{"formula": "Zn5Ga12O2N14", "sg": "Pnnm", "xc": "r2SCAN", "formation energy [eV atom⁻¹]": -0.61}
{"formula": "Si2B7P7", "sg": "R3m, no. 160", "xc": "r2SCAN", "formation energy [eV atom⁻¹]": -0.30}
{"formula": "Mg3MoO6", "sg": "R3, no. 146", "xc": "HSE06", "formation energy [eV atom⁻¹]": -2.45}
{"formula": "In3SnN4", "sg": "P-43m", "xc": "r2SCAN", "formation energy [eV atom⁻¹]": 0.02}